AlAs2Ga (P-4m2), +3.6% [100]/[001] shear strain | GGA-PBEsol | calculated band gap: 0.90 eV
Li2PbF6 (R3) | HSE06 hybrid DFT | enthalpy of formation: -2.47 eV per atom
Co2Hf3Ni3 (P-62m) | GGA-PBEsol | DOS within ~0.2 eV of EF: 0.675 states/eV per atom
Hg2STe4Zn3 (R3m) | vdW-DF-C09 | average volume per atom: 29.4 Å3/atom
Al2Cs2SSe3 (Pm) | GGA-PBEsol | me*: 0.32 m_0
Ni3In (P63/mmc) | PBEsol+DMFT | largest lasting magnetic moment of any d shell in the paramagnetic regime: 0.181 μB | largest instantaneous d-shell magnetic moment: 1.003 μB | quasiparticle mass enhancement: 1.872
B13P2 (R-3m) | MACE-MPA-0 (machine-learned potential) | enthalpy of formation: -0.01 eV per atom; vs lab value: formation enthalpy -167 kJ/mol (298 K)
Mg3Se2SnTe2 (P4/mmm) | PET-OMAD-S (machine-learned potential) | wavenumber of the lowest-lying optical phonon at the Brillouin zone centre (negative if imaginary): -43.83 cm^-1
AlAs7Ga2In5P (Pm), (100) biaxial strain, ε∥ = -4.5%, ε⊥ = 0 | evGW@r2SCAN | calculated min. direct gap: 1.220 eV
C2HgN2O2 (C2/m) | rev-vdW-DF2 | enthalpy of formation: -0.30 eV per atom
AlGaN2 (Cm), -0.8% isotropic strain within the (001) plane | r2SCAN meta-GGA | hole effective mass (harmonic mean over directions): 0.638 m_0 | energy relative to the unstrained structure: 1.927 meV atom⁻¹ | average in-plane stress (tensile positive): -3.310 GPa
alpha-FSY | LDA (VWN) | calculated min. direct gap: 1.059 eV